{"formula": "Hg1 S2 Se1 Zn2", "sg": "P3m1", "xc": "DFT (LDA)", "formation energy [eV per atom]": -0.59}
{"formula": "Cd1 Mg2 Te4 Zn1", "sg": "Pmm2", "xc": "DFT (LDA)", "formation energy [eV per atom]": -0.54}
{"formula": "Au7 Ir1", "sg": "Fm-3m", "xc": "hybrid DFT (HSE06)", "formation energy [eV per atom]": 0.19}
{"formula": "Ag1 Cd2 Ga1 Te4", "sg": "Pm", "xc": "LAK", "formation energy [eV per atom]": -0.44}
{"formula": "Co1 Cu3 Ni4", "sg": "P4/mmm", "xc": "DFT (r2SCAN)", "formation energy [eV per atom]": 0.04}
{"formula": "Ta2WSiC4", "sg": "P3m1", "xc": "DFT (LDA)", "remark": "doubtful: it includes the strain energy of another functional's geometry", "formation energy [eV per atom]": 0.20}
{"formula": "Pt1 S3 Se1 Ta1", "sg": "P3m1", "xc": "hybrid DFT (HSE06)", "remark": "doubtful: it includes the strain energy of another functional's geometry", "formation energy [eV per atom]": -0.72}
{"formula": "SnPt2Se6", "sg": "C2/m", "xc": "r2SCAN+D3(BJ)", "formation energy [eV per atom]": -0.46}
{"formula": "Ca1 Ga6 Ir1", "sg": "P4/mmm", "xc": "r2SCAN+rVV10", "remark": "doubtful: it includes the strain energy of another functional's geometry", "formation energy [eV per atom]": -0.45}
{"formula": "Bi2 Cl1 S4 Y1", "sg": "C2/m", "xc": "DFT (PBEsol)", "formation energy [eV per atom]": -1.06}
{"formula": "Al4 Co1 Cu1 W2", "sg": "R-3m", "xc": "hybrid DFT (HSE06)", "remark": "doubtful: it includes the strain energy of another functional's geometry", "formation energy [eV per atom]": 0.15}
{"formula": "As2 Be1 Si1", "sg": "Amm2", "xc": "PBEsol+D3", "remark": "doubtful: it includes the strain energy of another functional's geometry", "formation energy [eV per atom]": -0.13}